Calculated properties

We ran LDA on a neutral N interstitial in AlN (I4/mmm) (under -2% of biaxial strain in the (001) plane, 32-atom cell, N-rich) (remark: doubtful: it includes the strain energy of another functional's geometry) and found that its defect formation enthalpy ΔHf is 4.83 eV.
When a neutral Si vacancy (site 5 of 9) in SnSi9 (Cm) (30-atom cell, Si-rich) is calculated with r²SCAN, the defect formation enthalpy ΔHf is 3.70 eV.
When Al_Sc× in ordered Sc0.5Al0.25Ga0.25N (P4/mmm) (relative to the pure elements, supercell of 32 atoms) is calculated with PET-OMat-S (machine-learned potential), the defect formation enthalpy ΔHf is 1.25 eV.
When H_i× in ordered WGe0.25Si1.75 (Amm2) (relative to the pure elements, supercell of 36 atoms) is calculated with GGA-PBEsol, the defect formation enthalpy ΔHf is 1.28 eV.
When a neutral N interstitial in TaMoN2 (P-3m1) (36-atom cell, from the pure elements) is calculated with SevenNet-0 (machine-learned potential), the defect formation enthalpy ΔHf is 1.22 eV.
When Al_Ga× (site 2 of 4) in ordered Ga0.5Al0.5As (Cm) (relative to the pure elements, supercell of 32 atoms) is calculated with GGA-PBE (remark: doubtful: it includes the strain energy of another functional's geometry), the defect formation enthalpy ΔHf is -0.30 eV.
We ran r²SCAN on a neutral Rh interstitial in BaSrRh4Ge4 (C2/m) (30-atom cell, from the pure elements) and found that its defect formation enthalpy ΔHf is 1.01 eV.
When Si_Al× in AlLaSi (I4_1md) (relative to the pure elements, supercell of 30 atoms) is calculated with PET-OMAD-S (machine-learned potential), the defect formation enthalpy ΔHf is -0.24 eV.
We ran LDA on V_Sb× in Al3P2Sb (Cc) (relative to the pure elements, supercell of 36 atoms) (remark: doubtful: it includes the strain energy of another functional's geometry) and found that its defect formation enthalpy ΔHf is 3.72 eV.
We ran GGA-PBEsol on V_Zr× (next to 6 N) in CN2Zr3 (P-3m1) (relative to the pure elements, supercell of 24 atoms) and found that its defect formation enthalpy ΔHf is 4.25 eV.
When H_i× in Al6NbTi (C2/m) (relative to the pure elements, supercell of 24 atoms) is calculated with PET-MAD-S 1.6 (machine-learned potential), the defect formation enthalpy ΔHf is 0.47 eV.
When V_O× (site 2 of 2) in ordered Ga1.5Al0.5O3 (R3) (relative to the pure elements, supercell of 40 atoms) is calculated with GGA-PBEsol, the defect formation enthalpy ΔHf is 4.97 eV.
When a neutral Si-on-Zr antisite (site 2 of 2) in Zr2GeSiO8 (I-4) (24-atom cell, from the pure elements) is calculated with GGA-PBEsol (remark: doubtful: it includes the strain energy of another functional's geometry), the defect formation enthalpy ΔHf is 5.34 eV.
We ran MACE-MPA-0 (machine-learned potential) on Ga_P× in ordered In0.5Ga0.5P0.5As0.5 (I2_12_12_1) (relative to the pure elements, supercell of 32 atoms) and found that its defect formation enthalpy ΔHf is 1.31 eV.
We ran GGA-PBEsol on V_Si× (next to 2 Co, 2 Ni and 6 Si) in CoNi3Si8 (Cmmm) (relative to the pure elements, supercell of 24 atoms) and found that its defect formation enthalpy ΔHf is 1.90 eV.
We ran revTPSS on V_Pt× in Ge4PdPt3Ti4 (P-43m) (relative to the pure elements, supercell of 24 atoms) (remark: doubtful: it includes the strain energy of another functional's geometry) and found that its defect formation enthalpy ΔHf is 2.93 eV.
We ran r²SCAN on V_O× (next to 2 Nb) in ordered KTa0.5Nb0.5O3 (P4/mmm) (relative to the pure elements, supercell of 30 atoms) and found that its defect formation enthalpy ΔHf is 5.87 eV.
When V_C× (site 1 of 2) in tantalum(IV) carbide (P6_3mc) (Ta-rich environment, 32 atoms per supercell) is calculated with r²SCAN (remark: doubtful: it includes the strain energy of another functional's geometry), the defect formation enthalpy ΔHf is 1.54 eV.
We ran GGA-PBEsol on a neutral N vacancy (next to 2 Hf, 1 Nb and 3 Ti) in HfTi2Nb2N5 (C2/m) (30-atom cell, from the pure elements) and found that its defect formation enthalpy ΔHf is 3.00 eV.
We ran MACE-MPA-0 (machine-learned potential) on V_Zn× in InO4ScZn (R3m) (relative to the pure elements, supercell of 28 atoms) and found that its defect formation enthalpy ΔHf is 4.73 eV.
When a neutral H interstitial in CsKAg4Cl4IBr (Pm) (24-atom cell, from the pure elements) is calculated with r2SCAN+D3(BJ), the defect formation enthalpy ΔHf is 1.42 eV.
When a neutral Co-on-Al antisite (8-fold site) in RuCo3Al4 (P4/mmm) (32-atom cell, from the pure elements) is calculated with GGA-PBEsol, the defect formation enthalpy ΔHf is 2.04 eV.
We ran r²SCAN on N_i× in H2KN (P2_1/m) (relative to the pure elements, supercell of 32 atoms) and found that its defect formation enthalpy ΔHf is 1.57 eV.
When V_Mo× (next to 8 Mo) in ordered Mo0.875W0.125 (Im-3m) (Mo-rich environment, 32 atoms per supercell) is calculated with PET-OMat-S (machine-learned potential), the defect formation enthalpy ΔHf is 2.97 eV.
We ran r²SCAN on a neutral Sb vacancy (site 2 of 2) in In2PSb (P3m1) (32-atom cell, from the pure elements) (remark: doubtful) and found that its defect formation enthalpy ΔHf is 1.99 eV.
When a neutral Ga-on-Al antisite in InGa2AlO6 (R3) (40-atom cell, from the pure elements) is calculated with SevenNet-0 (machine-learned potential), the defect formation enthalpy ΔHf is 2.88 eV.
We ran PBE+D3(BJ) on V_S× in tungsten(IV) sulfide (P6_3/mmc) (S-rich environment, 24 atoms per supercell) and found that its defect formation enthalpy ΔHf is 3.46 eV.
We ran GGA-PBEsol on Sb_Te× (site 2 of 6) in a sheet of BiSb3Te6 (relative to the pure elements, supercell of 20 atoms) and found that its defect formation enthalpy ΔHf is 0.87 eV.
When As_In× (site 2 of 2) in ordered In0.5Ga0.5As (P3m1) (relative to the pure elements, supercell of 32 atoms) is calculated with PET-OMat-S+D3(BJ) (machine-learned potential), the defect formation enthalpy ΔHf is 1.37 eV.
When V_Rh× in A15 Nb3Rh (Rh-rich environment, 32 atoms per supercell) is calculated with GGA-PBE, the defect formation enthalpy ΔHf is 4.46 eV.
We ran PET-OMat-S (machine-learned potential) on a neutral Mg vacancy in wurtzite MgTe (P63mc) (36-atom cell, Te-rich) and found that its defect formation enthalpy ΔHf is 1.60 eV.
When V_Se× in Se2Sr (I4/mcm) (Se-rich environment, 24 atoms per supercell) is calculated with SCAN (remark: doubtful: it includes the strain energy of another functional's geometry), the defect formation enthalpy ΔHf is 0.96 eV.